First-principles data

| crystal | space group | case | functional | remark | result |
|---|---|---|---|---|---|
| reaction Cu(P(CH3)3)(acac)* → Cu(CH3C(O)CHC(CH2)O)(P(CH3)3)* + H* on Al-terminated θ-CuAl2(001) precovered with 16.4 H per nm² | - | 1.83 nm² cell, acac: acetylacetonate | harmonic transition-state theory on rev-vdW-DF2 | this method missed its lab check on clean surfaces' barriers; the surface itself rearranges; the layer rearranges into a higher form than its reference, and a lower one may exist; may include a further rebuilding of the surface; a lower path, on which other bonds change too, may exist; may be too fast, as any rise to the separated fragments isn't counted | log₁₀ of the reaction probability per gas-surface collision at 300 °C, without blocking by the layer -6.5 |
| non-crystalline SiO2 layer over a non-crystalline InGaZnO4 underlayer | - | O atom (bonded to 1 Ga at 1.89 Å, 1 W at 1.90 Å and 1 In at 2.22 Å; bonded to the added W; 6.3 Å into the amorphous InGaZnO4 from the other interface) at W on Ga's site with added H (charge +3; spin moment 1 μB; 6.8 Å into the amorphous InGaZnO4 from the interface) in a stack | PBEsol ΔSCF on HSE06 geometries | atoms' shifts narrowly missed their lab check; one small model of the interface; includes a wider rearrangement of the stack; an unsure alignment | initial-state component of the O 1s CLS vs. the same atom in the defect-free cell 1.72 eV; final-state contribution to the O 1s core-level shift relative to the same atom without the defect -0.48 eV |
| the gas-phase abstraction Al(N(CH3)2)3 + F → Al(CH3NCH2)(N(CH3)2)2 + HF | - | - | r2SCAN-D4//ωB97X-D3(BJ) | - | ΔrH(298 K) -194.7 kJ mol⁻¹ |
| 4H-silicon carbide | - | Au atom occupying a Si lattice site, 4H polytype, charge +1, spin 1, on the hexagonal site of Si, about Cs symmetry, nucleus: C with 3 Si at 1.86 Å and 1 Au at 2.12 Å, 3.47 Å from the atom with the most spin | r2SCAN on HSE06 geometries | the ground state is unsure; in a test radical the isotropic part was over 25% off the all-electron value | isotropic ¹³C hyperfine coupling constant 29.9 MHz; b(¹³C) (where A∥ = a + 2b) 17.2 MHz |
| Si52N56H16 model of Si-rich a-SiN:H with 13% hydrogen content | - | one NH3 molecule, bottleneck geometry for a single cell: centre to nearest atom of the empty glass 1.74 Å, shortest guest–glass separation H···N 1.57 Å | transition-state theory on r2SCAN+rVV10 | not checked against measurements; the glass is a bond-switching model; may hold only below about 10^5 Pa; for the intact gas, which may also react with the glass; the gas reacts beyond the saddle; a lower path may be missing; uncertain by an order of magnitude or more; a real film may be far more permeable | base-10 logarithm of the gas permeability of that cell in mol/(m·s·Pa) at 25 °C in the dilute limit -91.8 |
| amorphous In-Zn oxide (In:Zn = 1:2) | - | Zn atom (bonded to 3 O; to 4 O without the defect; 2.41 Å from the defect) at an O vacancy (charge 0; the missing O was bonded to 1 In and 3 Zn; nearest metals Zn at 1.7 Å, In at 2.4 Å, Zn at 2.4 Å, Zn at 2.7 Å and Zn at 3.0 Å) | r²SCAN | such values missed their lab check; a learned potential made the glass | ⁶⁷Zn NMR quadrupolar coupling parameter C_Q 45.7 MHz; η (EFG) 0.30 |
| monoclinic hafnium oxide | - | H at an interstitial site adjacent to a vacancy on the Hf sublattice, spin state with total moment 0 μB for defect charge +1 and 1 μB for defect charge 0, metastable form of the defect at charge +1 | DD-r2SCAN + one-dimensional multiphonon theory with HSE06 coupling | may be a broken-symmetry spin state; the host also self-traps holes; from an extrapolated curve; near or past the s-wave limit, so it only shows fast capture; such values missed their lab check badly, and real capture can be far faster | direct multiphonon hole capture cross-section at 300 K, charge state 0 2e-14 cm² |
| a-Al2O3 on (-201)-oriented β-Ga2O3 | - | interstitial H (charge +1; 0.5 Å into the amorphous Al2O3 from the interface; nearest its centre are H at 0.0 Å, O at 1.0 Å and O at 2.3 Å) in a stack | PBEsol on HSE06 geometries | atoms' shifts narrowly missed their lab check; one small model of the interface; the glass has partly ordered | defect-induced ΔEB(Al 2p) (initial state, one atom 2.4 Å from the defect center, 2nd highest of 3 distinct values there) 0.70 eV; change in Al 2p binding energy on introducing the defect (initial-state model, single-atom value, highest among 3 kinds of site 2.4 Å from the defect centre) 0.84 eV; defect-induced initial-state ΔEB(O 1s) for one atom at a distance of 2.7 Å from the defect center 0.39 eV; defect-induced initial-state ΔEB(Ga 2p) for one atom at a distance of 2.7 Å from the defect center 0.34 eV; defect-induced initial-state ΔEB(O 1s) for one atom at a distance of 2.9 Å from the defect center 0.61 eV; defect-induced initial-state ΔEB(Al 2p) for one atom at a distance of 3.1 Å from the defect center 0.42 eV |
| F⁻-mediated splitting of Hf(OH)3-OHf(OH)3 (HfO2 model cluster) at its Hf–O bond under aqueous conditions | - | explicit solvation by 3 further H2O, 1 mol dm⁻³ etchant, mechanism in which the metal first coordinates the new ligand | ωB97M-V/C-PCM//B3LYP-D4 | this method missed its lab check; the change with temperature is unreliable; the metal has fewer neighbors than in many solids, so may react far more easily than its film; the metal may hold too few waters; ωB97M-V's barriers on metals are below measured ones; forms with a further bridge, which can be much lower, were left out | common logarithm of the transition-state theory (TST) rate per bond per second in 1 molar etchant at 80 °C 3.1 |
| am-In2O3 | - | O atom (bonded to 4 In; 3.67 Å from the defect) at interstitial H (charge +1; as a hydroxyl; nearest metals In at 2.6 Å, In at 2.6 Å, In at 2.6 Å, In at 2.7 Å and In at 2.8 Å) | r²SCAN | not checked against measurements; a learned potential made the glass; without the cell's charged background, about 0.2 eV higher per unit of positive charge; with the core hole its sign may differ | O 1s XPS binding energy shift (initial-state approximation) referenced to the mean of all O sites in the defect-free film 0.39 eV; ΔEB(O 1s, initial state) with respect to the same site in the defect-free cell 0.06 eV |
| DMATMS adsorption on bare GaP(110) | - | not dissociated, surface concentration 0.80E14 cm-2 | RPBE-D3//r2SCAN+rVV10 | the same calculation in r2SCAN+rVV10 missed its lab check | Ead (negative values indicate attraction to the surface) -0.83 eV |
| a single Al adatom on Au(111) under 1.5% of biaxial tension | - | - | r2SCAN+rVV10 | this method missed its lab check on metal adatoms; one such structure, met by chance | adsorption energy relative to the gas-phase atom after incorporation into or restructuring of the surface -4.114 eV |
| Si on C's site near the interface of Al2O3 on 4H-SiC(0001) | - | 0.5 Å into the 4H-SiC from interface 2, the C face, (000-1), of 4H-SiC against Al2O3, at a site bonded to 1 O + 3 Si, Fermi level at the VBM of 4H-SiC, against Si and graphite | HSE | one site in one model; involves a charge that breaks a bond of the interface's own; not checked against measurements | formation energy (q = -2) 4.08 eV |
| aqueous SiH(SiH3)F-SiH3 + H2O reaction assisted by NH3 (Si–Si cleavage in a cluster model of silicon) | - | 3 added explicit waters, c(etchant) = 1 mol/L, associative path instead of the lowest path located | DLPNO-CCSD(T)/CBS//B3LYP-D4 plus ωB97M-V/SMD solvation | this method missed its lab check | Gibbs free energy of activation ΔG‡ at 25 °C for the greatest climb from the reactants or any previously reached minimum 69.6 kJ mol⁻¹ |
| titanium nitride | Fm-3m | decohesion at a (100) layer of chlorine atoms substituting for nitrogen, Cl coverage 2.79 nm⁻², i.e. 1 per 4 surface primitive cells, neutral supercell, 2.12 Å interplanar spacing at the cut, both fracture faces terminated by Ti and N | r²SCAN | not checked against measurements | change in the work of rigid separation from the pure host value, per chlorine atom -1.47 eV; peak tensile stress in unrelaxed cleavage 26.1 GPa; relative change in maximum cleavage stress compared with the pristine crystal -18.4 % |
| initially clean buckled-dimer Si(100)-p(2×2) with 10.2 Cl atoms added per nm² | - | one impact of a neutral 5 eV H atom, incident along the surface normal, aim point 0.1 Å from the topmost Si, trajectory 1.85 Å from Cl (1.0 Å above the top) and 0.10 Å from a top Si, T = 0 K, depth measured down from the topmost host atom (negative above) | r2SCAN molecular dynamics | one trajectory, not a mean | projectile nearest-neighbour distance after 13.1 fs 1.98 Å; projectile nearest-neighbour distance after 15.3 fs 2.44 Å; projectile nearest-neighbour distance after 17.5 fs 2.90 Å |